Relaxed structures from a DFT study of MoO2(acac)2 adsorbed on Mo(321) precovered with 1.2 acac per nm²

They can include metastable forms and reference structures, such as a clean host or a free molecule. Learned potentials proposed many of the starting structures, and made any amorphous part.

A slab (C20H28Mo100O10), relaxed in rev-vdW-DF2 with the first 45 atoms held:
158
Lattice="13.6343 0 0 -5.9991 12.2436 0 0 0 27.5" pbc="T T F"
Mo 0 0 6
Mo 2.363 1.36 6
Mo 4.727 2.721 6
Mo 7.09 4.081 6
Mo 9.453 5.442 6
Mo -1.818 6.802 6
Mo 0.545 8.162 6
Mo 2.909 9.523 6
Mo 5.272 10.883 6
Mo 9.271 0.291 6.841
Mo 11.635 1.652 6.841
Mo 0.364 3.012 6.841
Mo 2.727 4.373 6.841
Mo 5.09 5.733 6.841
Mo 7.453 7.093 6.841
Mo -3.818 8.454 6.841
Mo -1.454 9.814 6.841
Mo 0.909 11.175 6.841
Mo 4.908 0.583 7.683
Mo 7.272 1.943 7.683
Mo 9.635 3.304 7.683
Mo -1.636 4.664 7.683
Mo 0.727 6.025 7.683
Mo 3.09 7.385 7.683
Mo 5.454 8.745 7.683
Mo 7.817 10.106 7.683
Mo -3.454 11.466 7.683
Mo 0.545 0.875 8.525
Mo 2.909 2.235 8.525
Mo 5.272 3.595 8.525
Mo 7.635 4.956 8.525
Mo 9.998 6.316 8.525
Mo -1.272 7.677 8.525
Mo 1.091 9.037 8.525
Mo 3.454 10.397 8.525
Mo 5.817 11.758 8.525
Mo 9.817 1.166 9.366
Mo 12.18 2.526 9.366
Mo 0.909 3.887 9.366
Mo 3.272 5.247 9.366
Mo 5.636 6.608 9.366
Mo 7.999 7.968 9.366
Mo -3.272 9.328 9.366
Mo -0.909 10.689 9.366
Mo 1.454 12.049 9.366
Mo 3.083 0.113 10.217
Mo 5.447 1.468 10.215
Mo 7.823 2.827 10.218
Mo 10.175 4.2 10.205
Mo -1.095 5.558 10.211
Mo 1.276 6.924 10.227
Mo 3.631 8.294 10.229
Mo 5.997 9.642 10.211
Mo -5.283 10.993 10.231
Mo 5.848 4.491 11.049
Mo 12.391 0.425 11.092
Mo 1.111 1.778 11.072
Mo 3.482 3.141 11.062
Mo 8.216 5.856 11.059
Mo -3.059 7.228 11.064
Mo -0.693 8.591 11.063
Mo 1.669 9.95 11.078
Mo 4.043 11.311 11.1
Mo -0.918 3.438 11.828
Mo 6.173 7.489 11.828
Mo 7.98 0.684 11.88
Mo 10.377 2.051 11.931
Mo 1.433 4.778 11.885
Mo 3.809 6.136 11.902
Mo 8.507 8.83 11.883
Mo -2.734 10.213 11.905
Mo -0.391 11.571 11.873
Mo 8.369 3.662 12.736
Mo -4.637 11.855 12.741
Mo 3.675 0.976 12.795
Mo 6.022 2.314 12.754
Mo 10.768 5.033 12.776
Mo -0.536 6.414 12.764
Mo 1.817 7.764 12.773
Mo 4.232 9.101 12.768
Mo 6.583 10.465 12.842
Mo 1.589 2.661 13.442
Mo 3.974 3.969 13.43
Mo 6.337 5.338 13.444
Mo -2.535 8.04 13.449
Mo 12.928 1.3 13.531
Mo 8.698 6.691 13.46
Mo -0.239 9.445 13.459
Mo 2.136 10.813 13.463
Mo 4.444 12.161 13.558
Mo 6.177 0.238 14.326
Mo 10.985 2.991 14.288
Mo -0.388 4.268 14.333
Mo 4.419 6.94 14.261
Mo -4.509 9.685 14.308
Mo 8.548 1.556 14.356
Mo 1.966 5.63 14.353
Mo 6.681 8.229 14.432
Mo -2.199 11.139 14.373
O 6.303 11.809 14.455
O 9.517 2.809 15.819
O 7.177 1.285 15.948
O 3.203 6.398 15.902
Mo 7.106 10.572 15.93
H 1.864 2.519 16.042
O 0.712 5.16 15.974
O 0.48 0.137 16.201
H 9.511 5.493 16.24
O 6.579 8.698 16.25
H 2.651 9.703 16.211
O -4.619 9.788 16.33
C -3.337 10.36 16.322
O 5.019 10.89 16.252
C 1.686 0.442 16.56
C -3.228 11.788 16.56
H 4.783 2.025 16.703
H -2.45 8.426 16.706
H 2.467 11.387 16.726
C 8.947 3.526 16.769
C 6.876 2.122 16.927
H -1.311 9.787 16.857
C 1.865 1.874 16.954
C -2.349 9.467 17.047
C 2.852 10.405 17.045
C 9.622 4.803 17.108
H -2.322 12.133 17.06
H 10.703 4.651 17.233
C 3.202 6.199 17.206
C 7.71 3.17 17.314
C 0.883 5.241 17.281
C 4.335 10.483 17.263
C 5.527 1.923 17.517
H 2.802 2.057 17.492
H 5.272 5.836 17.502
H 1.011 2.195 17.567
H -0.696 3.863 17.709
H 4.83 7.53 17.656
H 5.425 0.902 17.926
C 2.073 5.694 17.858
C 4.485 6.51 17.893
H 2.31 10.07 17.939
H 9.194 5.281 17.998
H -1.087 5.564 18.032
O 7.181 10.594 18.048
H 7.331 3.817 18.104
C -0.284 4.809 18.102
H -2.535 9.513 18.137
H 5.306 2.652 18.306
C 4.881 10.15 18.511
H 2.13 5.637 18.946
C 6.234 10.301 18.856
H 4.407 6.387 18.981
H -0.017 4.684 19.159
H 4.187 9.862 19.3
C 6.663 10.133 20.291
H 7.396 9.315 20.351
H 7.174 11.047 20.627
H 5.82 9.921 20.959

A slab (C20H28Mo100O10), relaxed in rev-vdW-DF2 with the first 45 atoms held:
158
Lattice="13.6343 0 0 -5.9991 12.2436 0 0 0 27.5" pbc="T T F"
Mo 0 0 6
Mo 2.363 1.36 6
Mo 4.727 2.721 6
Mo 7.09 4.081 6
Mo 9.453 5.442 6
Mo -1.818 6.802 6
Mo 0.545 8.162 6
Mo 2.909 9.523 6
Mo 5.272 10.883 6
Mo 9.271 0.291 6.841
Mo 11.635 1.652 6.841
Mo 0.364 3.012 6.841
Mo 2.727 4.373 6.841
Mo 5.09 5.733 6.841
Mo 7.453 7.093 6.841
Mo -3.818 8.454 6.841
Mo -1.454 9.814 6.841
Mo 0.909 11.175 6.841
Mo 4.908 0.583 7.683
Mo 7.272 1.943 7.683
Mo 9.635 3.304 7.683
Mo -1.636 4.664 7.683
Mo 0.727 6.025 7.683
Mo 3.09 7.385 7.683
Mo 5.454 8.745 7.683
Mo 7.817 10.106 7.683
Mo -3.454 11.466 7.683
Mo 0.545 0.875 8.525
Mo 2.909 2.235 8.525
Mo 5.272 3.595 8.525
Mo 7.635 4.956 8.525
Mo 9.998 6.316 8.525
Mo -1.272 7.677 8.525
Mo 1.091 9.037 8.525
Mo 3.454 10.397 8.525
Mo 5.817 11.758 8.525
Mo 9.817 1.166 9.366
Mo 12.18 2.526 9.366
Mo 0.909 3.887 9.366
Mo 3.272 5.247 9.366
Mo 5.636 6.608 9.366
Mo 7.999 7.968 9.366
Mo -3.272 9.328 9.366
Mo -0.909 10.689 9.366
Mo 1.454 12.049 9.366
Mo 3.09 0.116 10.223
Mo 5.454 1.469 10.212
Mo 7.819 2.843 10.222
Mo 10.192 4.198 10.225
Mo -1.085 5.553 10.202
Mo 1.292 6.905 10.223
Mo 3.645 8.274 10.213
Mo 6 9.646 10.205
Mo -5.266 11.007 10.214
Mo 3.469 3.123 11.044
Mo 5.824 4.487 11.048
Mo 4.015 11.311 11.016
Mo 12.372 0.445 11.082
Mo 1.1 1.782 11.074
Mo 8.195 5.87 11.082
Mo -3.047 7.213 11.068
Mo -0.717 8.573 11.065
Mo 1.65 9.945 11.055
Mo 7.999 0.68 11.854
Mo 10.359 2.077 11.945
Mo -0.902 3.437 11.91
Mo 1.467 4.767 11.912
Mo 3.869 6.114 11.914
Mo 6.185 7.508 11.902
Mo 8.58 8.863 11.874
Mo -2.707 10.199 11.919
Mo -0.378 11.594 11.905
Mo 3.629 0.987 12.745
Mo 6.044 2.324 12.741
Mo 8.326 3.733 12.745
Mo -0.506 6.428 12.705
Mo 1.906 7.77 12.734
Mo 4.226 9.197 12.743
Mo 6.551 10.55 12.71
Mo 10.723 5.064 12.763
Mo -4.723 11.882 12.776
Mo 2.194 10.822 13.426
Mo 1.581 2.648 13.463
Mo 4.011 3.896 13.488
Mo 8.703 6.717 13.453
Mo -0.166 9.36 13.502
Mo 12.911 1.389 13.595
Mo 6.371 5.293 13.649
Mo 4.524 12.165 13.556
Mo -2.53 7.938 13.706
Mo 6.737 8.363 14.24
Mo -4.703 9.711 14.193
Mo 6.226 0.106 14.3
Mo 8.474 1.466 14.341
Mo 10.892 2.929 14.276
Mo 1.99 5.715 14.314
Mo 4.396 7.102 14.288
Mo -2.224 11.069 14.317
Mo -0.379 4.599 14.432
O -3.051 9.253 15.249
H 3.637 2.77 15.304
O 0.568 8.59 15.287
O 12.057 1.495 15.527
C 4.8 4.668 15.567
C 11.388 0.262 15.673
O 3.768 5.623 15.691
O -1.697 7.287 15.736
C 1.31 7.439 15.704
O -0.714 11.386 15.755
O 9.481 2.694 15.861
C 6.156 5.041 15.94
C -0.906 6.146 15.901
O 5.861 7.445 15.931
C 4.337 3.303 16.024
H 3.174 8.514 16.001
H 7.21 11.382 15.991
C 9.985 0.321 16.064
C 0.538 6.268 16.124
C 6.68 6.347 16.05
Mo -1.205 9.318 16.064
H 5.176 2.615 16.187
H 6.814 4.232 16.266
C 9.186 1.461 16.405
H -1.275 4.01 16.389
C 6.215 11.503 16.45
H 5.725 10.518 16.466
H 3.599 11.627 16.476
H 10.964 5.117 16.621
H 8.469 7.482 16.569
C 2.439 7.926 16.596
C -1.579 5.058 16.711
H 8.629 5.707 16.717
C 7.943 6.556 16.85
H 3.726 3.42 16.937
H 0.942 5.743 17.001
H 2.965 7.103 17.092
H 2.03 8.613 17.35
H 7.428 2.195 17.417
O -2.523 10.32 17.359
H 6.345 11.854 17.492
C 8.235 1.462 17.569
H 7.781 0.47 17.701
O 0.035 9.479 17.712
H -1.279 5.08 17.777
H 7.676 6.631 17.921
H 2.309 0.384 18.008
C -2.292 11.061 18.381
H 8.767 1.733 18.5
C -0.002 10.247 18.748
C -3.449 11.916 18.815
H 2.116 10.436 19.042
H -4.342 11.289 18.96
C -1.074 11.079 19.075
C 1.218 10.183 19.628
H 2.764 0.228 19.736
H 1.356 9.155 19.997
H -0.985 11.719 19.952
H 1.142 10.864 20.484

A slab (C20H28Mo100O10), relaxed in rev-vdW-DF2 with the first 45 atoms held:
158
Lattice="13.6343 0 0 -5.9991 12.2436 0 0 0 27.5" pbc="T T F"
Mo 0 0 6
Mo 2.363 1.36 6
Mo 4.727 2.721 6
Mo 7.09 4.081 6
Mo 9.453 5.442 6
Mo -1.818 6.802 6
Mo 0.545 8.162 6
Mo 2.909 9.523 6
Mo 5.272 10.883 6
Mo 9.271 0.291 6.841
Mo 11.635 1.652 6.841
Mo 0.364 3.012 6.841
Mo 2.727 4.373 6.841
Mo 5.09 5.733 6.841
Mo 7.453 7.093 6.841
Mo -3.818 8.454 6.841
Mo -1.454 9.814 6.841
Mo 0.909 11.175 6.841
Mo 4.908 0.583 7.683
Mo 7.272 1.943 7.683
Mo 9.635 3.304 7.683
Mo -1.636 4.664 7.683
Mo 0.727 6.025 7.683
Mo 3.09 7.385 7.683
Mo 5.454 8.745 7.683
Mo 7.817 10.106 7.683
Mo -3.454 11.466 7.683
Mo 0.545 0.875 8.525
Mo 2.909 2.235 8.525
Mo 5.272 3.595 8.525
Mo 7.635 4.956 8.525
Mo 9.998 6.316 8.525
Mo -1.272 7.677 8.525
Mo 1.091 9.037 8.525
Mo 3.454 10.397 8.525
Mo 5.817 11.758 8.525
Mo 9.817 1.166 9.366
Mo 12.18 2.526 9.366
Mo 0.909 3.887 9.366
Mo 3.272 5.247 9.366
Mo 5.636 6.608 9.366
Mo 7.999 7.968 9.366
Mo -3.272 9.328 9.366
Mo -0.909 10.689 9.366
Mo 1.454 12.049 9.366
Mo 3.077 0.113 10.219
Mo 5.453 1.474 10.216
Mo 7.804 2.824 10.21
Mo 10.182 4.198 10.223
Mo -1.091 5.556 10.213
Mo 1.27 6.909 10.221
Mo 3.61 8.281 10.222
Mo 5.984 9.636 10.203
Mo -5.277 10.99 10.215
Mo 1.116 1.788 11.043
Mo 12.392 0.422 11.054
Mo 3.484 3.133 11.054
Mo 5.847 4.473 11.07
Mo 8.188 5.851 11.068
Mo -3.055 7.219 11.097
Mo -0.697 8.569 11.085
Mo 1.653 9.945 11.079
Mo 4.028 11.32 11.057
Mo 6.165 7.491 11.817
Mo 7.966 0.69 11.894
Mo 10.359 2.047 11.88
Mo -0.908 3.429 11.873
Mo 1.453 4.789 11.88
Mo 3.864 6.14 11.921
Mo 8.533 8.869 11.864
Mo -2.737 10.208 11.915
Mo -0.392 11.591 11.852
Mo 3.628 0.923 12.727
Mo 4.242 9.155 12.741
Mo 6.561 10.479 12.739
Mo 5.984 2.305 12.85
Mo 8.388 3.663 12.764
Mo 10.819 5.029 12.822
Mo -4.742 11.832 12.766
Mo -0.44 6.409 12.907
Mo 1.869 7.862 12.892
Mo 2.209 10.845 13.436
Mo 4.541 12.202 13.447
Mo 12.897 1.259 13.457
Mo 1.57 2.619 13.457
Mo 3.919 3.987 13.487
Mo 8.565 6.758 13.48
Mo -2.628 7.966 13.545
Mo -0.284 9.457 13.48
Mo 6.385 5.269 13.725
Mo 6.138 0.221 14.33
Mo 2.092 5.467 14.324
Mo 4.437 7.01 14.254
Mo 6.69 8.334 14.303
Mo -2.176 11.022 14.272
Mo 8.515 1.624 14.387
Mo 10.965 2.911 14.375
Mo -0.288 4.225 14.406
Mo -4.583 9.71 14.36
O 10.215 6.201 14.552
C 0.707 7.864 14.962
C 5.554 3.498 15.116
Mo 8.919 4.662 15.148
C -0.14 6.646 15.307
C 2.132 8.053 15.263
H 0.154 8.796 15.347
H 4.448 3.669 15.377
C 5.743 2.033 15.491
O 9.5 2.679 15.728
O 2.883 6.942 15.679
H 1.972 10.202 15.7
O 6.986 1.48 15.825
O 0.62 5.521 15.809
C 6.256 4.57 15.895
O 7.687 9.345 15.914
O -1.486 3.666 16.037
H -1.792 7.871 16.034
C 2.529 9.295 16.036
H 3.608 9.488 15.96
O -3.406 10.484 15.958
H 3.696 1.821 16.223
C -1.202 6.986 16.341
O 7.469 4.217 16.411
C 4.725 1.605 16.542
H -1.903 6.162 16.507
H 4.812 0.521 16.726
H 4.423 5.525 16.66
H 0.217 1.878 16.927
O 9.972 5.043 17.044
C 5.456 5.302 16.961
H 2.261 9.163 17.104
H 5.962 6.242 17.225
C 7.696 9.603 17.204
C -1.317 3.318 17.3
H -0.696 7.234 17.296
C -3.562 10.396 17.264
H 4.945 2.123 17.498
H 0.798 3.457 17.481
H 5.65 10.091 17.532
C 0.005 2.705 17.629
H -1.45 10.403 17.596
H 6.016 8.367 17.689
C -4.781 10.042 17.849
H 5.421 4.674 17.874
C 6.402 9.376 17.909
C 10.152 4.305 18.061
C -2.371 10.729 18.105
C 11.321 3.506 18.24
H -2.292 11.817 18.265
H 0.042 2.342 18.663
H 8.214 3.809 18.714
H -4.829 10.11 18.936
H 6.499 9.502 18.994
C 9.099 4.319 19.132
H -2.435 10.246 19.088
H 11.481 3.065 19.224
H 8.794 5.355 19.342
H 9.416 3.818 20.055
